rev-vdW-DF2 run on Ti(CH3)Cl2/TiN(100) with mixed N/Ti termination finished: shortest Ti–N bond length between adsorbate and surface = 1.95 Å, d_min(Ti_ads-Ti_surf) = 2.81 Å, shortest C–Ti bond length between adsorbate and surface = 2.46 Å, shortest Cl–Ti bond length between adsorbate and surface = 2.68 Å, internal Ti-C bond length of the adsorbate = 2.12 Å, largest C-H bond length inside the adsorbate = 1.11 Å